Calculated properties

Task: estimate the GGA-PBEsol result for Hf2Si (space group I4/mcm) (r2SCAN structure).
Answer: specific Sharvin conductance, (001) plane 0.547 ×10¹⁵ S/m², specific Sharvin conductance, (100) plane 0.290 ×10¹⁵ S/m², specific Sharvin conductance, (110) plane 0.285 ×10¹⁵ S/m², specific Sharvin conductance, (101) plane 0.478 ×10¹⁵ S/m² and specific Sharvin conductance, (111) plane 0.434 ×10¹⁵ S/m²

Task: estimate the GGA-PBEsol result for TiO2:Al (rutile, 2 Al_Ti + 1 V_O in 16 f.u.) (lowest arrangement found, (110) film strained 50% of the way to the lattice of MoO2, space group Cm, the ideal rutile cell's axes a ≤ b) (remark: the same calculation in r2SCAN+rVV10 missed its lab check; the rutile cell can't hold a distortion that may lower it; for one orientation of the dopants; the cell is polar, so this may be a frozen ferroelectric's response; r2SCAN+rVV10 missed a lab check of how strain shifts anatase's soft mode; undoped rutile TiO2 comes out much too soft).
Answer: soft-mode frequency (E ∥ a) 59 cm^-1, b-axis soft-mode frequency 59 cm^-1, polar soft-mode frequency ωSM along c 92 cm^-1, a-axis soft-mode contribution normalized to the a-axis ionic dielectric constant 0.48, fraction of the b-axis ionic permittivity due to the soft mode 0.48 and relative weight of the soft mode in the phonon part of the permittivity (E ∥ c) 0.32

Task: estimate the r²SCAN + harmonic transition-state theory result for model 2 of the a-SiO2/a-InGaZnO4 interface with a nearby oxygen vacancy (1.3 Å into the amorphous InGaZnO4 from interface 2, total charge +2, reaction: H in the O vacancy + H on a nearby anion → the vacancy + H2) (remark: one path at one site in one model; the reactants have a lower arrangement; only H's modes are counted, with one too many at the saddle; no tunnelling; not checked against measurements).
Answer: kf,H/kf,D at 125 °C 1.8 and kf,H/kf,D at 400 °C 1.3

Task: estimate the ωB97M-V/SMD//B3LYP-D4 result for the aqueous cleavage of the Si-O bond of Si(OH)2(O⁻)-OSiH3 (a cluster model of SiO2 in an alkali) by water (helped by H3PO4) (3 further explicit waters, etchant at 1 mol/L, associative path) (remark: this method missed its lab check).
Answer: electronic energy change from the isolated reactants to intermediate 3 (adduct) -72.1 kJ/mol, TS4 electronic energy relative to infinitely separated reactants (Si-O bond scission) -69.1 kJ/mol and Eel(product complex) − Eel(separated reactants) -106.2 kJ/mol

Q: What does r²SCAN give for a substitutional carbon impurity at the indium site (CIn) in bixbyite In2O3 (C2-symmetric In site, charge +1, C relaxed off the site, like an interstitial beside a vacancy) (remark: rough, as an atom is too loosely held to be harmonic)?
A: The on-site force constant of C along the softest direction is 23.8 eV/Å², the intermediate principal on-site spring constant k_mid of carbon is 56.5 eV/Å² and the C self-force constant along the stiffest principal axis is 69.7 eV/Å².

Q: What does HSE06 on r²SCAN geometries give for an O atom (bonded to 2 Ga and 1 Zn; 3.12 Å from the defect) at interstitial H (charge -1; as a hydroxyl; nearest metals Zn at 2.3 Å, Ga at 2.3 Å, Ga at 2.5 Å, Ga at 3.2 Å and Zn at 3.3 Å) in amorphous ternary oxide containing gallium and zinc in a mole ratio of 1 to 1 (remark: such values missed their lab check; a learned potential made the glass; it may ionize in a larger cell; metals trap two of the electrons, and in HSE06 such forms are almost never as stable as charge +1; includes a lasting rearrangement of the glass)?
A: The ¹⁷O quadrupolar coupling constant C_Q is 5.86 MHz.

Task: estimate the B2GP-PLYP-D3(BJ)//ωB97X-D3(BJ) result for Cl⁺ fragment ion production via e⁻ + ICl3 → ICl2 + Cl⁺ + 2e⁻ in the gas phase (remark: not checked against measurements).
Answer: thermochemical reaction threshold ΔE(0 K) 14.41 eV

Q: What does HSE06 on r²SCAN geometries give for an O atom (bonded to 2 In and 2 Zn; 3.94 Å from the defect) at interstitial H (charge +1; as a hydroxyl; nearest metals Zn at 2.6 Å, Zn at 2.6 Å, In at 2.6 Å, Zn at 2.8 Å and Zn at 2.8 Å) in amorphous In-Ga-Zn-O (In:Ga:Zn = 5:1:6) (remark: such values missed their lab check; a learned potential made the glass; includes a lasting rearrangement of the glass)?
A: The ¹⁷O quadrupolar coupling constant C_Q is -2.06 MHz.

Task: estimate the ωB97M-V/C-PCM//B3LYP-D4 result for Si–O bond cleavage in Si(OSiH3)3-OH (a cluster model of SiO2) by aqueous NH2OH attacking through its O atom (3 further explicit waters, etchant at 1 mol/L, associative path) (remark: this method missed its lab check).
Answer: Gibbs free energy of activation ΔG‡ at 25 °C for the greatest climb from the reactants or any previously reached minimum 82.0 kJ/mol and log10 of the reaction rate per bond in 1/s from the Eyring equation at 25 °C with 1 M etchant -1.6

Q: What does HSE06 (partly with r²SCAN force constants) + T-matrix and Boltzmann transport give for Ga on Si's site in 4H-SiC (space group P63mc) (4H polytype, hexagonal (h) Si site, charge -1, no free-carrier scattering, 1e20 defects/cm³) (remark: the same calculation in r2SCAN missed its lab check on dopants that give free carriers; the defect's scattering is probably a little low; from a small supercell, whose images affect the defect strongly)?
A: The average phonon-defect scattering rate at 2 THz due to force-constant changes only is 0.0096 ns⁻¹, the average phonon-defect scattering rate at 3 THz due to force-constant changes only is 0.051 ns⁻¹, the average phonon-defect scattering rate at 4 THz due to force-constant changes only is 0.19 ns⁻¹, the average phonon-defect scattering rate at 6 THz due to force-constant changes only is 2.1 ns⁻¹, the average phonon-defect scattering rate at 8 THz due to force-constant changes only is 24 ns⁻¹ and the average phonon-defect scattering rate at 12 THz due to force-constant changes only is 31 ns⁻¹.

Q: What does GGA-PBEsol give for Sb_6 cluster supported on a MoS2 monolayer (unreacted with the surface) (remark: the same calculation in r2SCAN+rVV10 missed its lab check; the flat form isn't level)?
A: The energy of the heaped or upright form less the flat-lying form is -1.86 eV.

Task: estimate the LAK on r²SCAN geometries result for an O atom (bonded to 1 In, 1 Ga and 1 Zn; 3.53 Å from the defect) at an O vacancy (charge +2; the missing O was bonded to 2 In and 1 Ga; nearest metals In at 2.2 Å, In at 2.5 Å, Ga at 3.0 Å, Ga at 3.1 Å and In at 3.3 Å) in amorphous In-Ga-Zn-O (In:Ga:Zn = 3:1:2) (remark: such values missed their lab check; a learned potential made the glass; includes a lasting rearrangement of the glass).
Answer: ¹⁷O quadrupolar coupling constant C_Q 3.95 MHz

Task: estimate the HSE06-D3(BJ)//r²SCAN+rVV10 result for the reaction PH3(g) → PH2* + H* (dissociative adsorption) at facing atoms of two dimer rows (bare Si and bare Si) on clean Si(001)-2×1 (2.36 nm² cell) (remark: r2SCAN+rVV10 missed its lab check on barriers; a state with two lone dangling bonds may have a lower, spin-polarized form).
Answer: forward reaction barrier from the adsorbed state 0.49 eV, apparent barrier referenced to separated reactants -0.93 eV and barrier for the reverse reaction 1.23 eV

Task: estimate the ωB97M-V with measured sublimation enthalpies result for the reaction Ru(Me-amd)2(CO)2(g) → Ru(s) + 2 C2H4(g) + 4 HCN(g) + 2 CO(g) + 3 H2(g) (Me-amd: N,N'-dimethylacetamidinate) (remark: this method missed its lab check).
Answer: ΔHr at 298 K 7.05 eV

Q: What does r²SCAN+rVV10 give for H2O on hydroxylated α-Al2O3(1-102) (4.1 terminal OH, 4.1 bridging OH per nm²) (coverage 0.82 per nm², intact) (remark: not checked against measurements)?
A: The energy of adsorption, negative when adsorption is favorable is -2.06 eV.

Task: estimate the harmonic transition-state theory on optB88-vdW//rev-vdW-DF2 result for the bond-breaking step CCHCHCHCO* → CCHCHCHC* + O* on oxygen-precovered rhodium (111), 7.9 O nm⁻² (1.01 nm² cell) (remark: the same calculation in rev-vdW-DF2 missed its lab check on clean surfaces' barriers; the layer rearranges into a higher form than its reference, and a lower one may exist; the barrier may be too high, as the path starts above the reactants' lowest state; the search may have missed a lower arrangement of the layer).
Answer: log₁₀ of the forward rate constant kf (s⁻¹) at 200 °C -7.6, log₁₀ of the forward rate constant kf (s⁻¹) at 300 °C -4.0, log₁₀ of the forward rate constant kf (s⁻¹) at 400 °C -1.4 and base-10 logarithm of the per-site reverse rate constant in s⁻¹ at 300 °C and unit coverages 2.0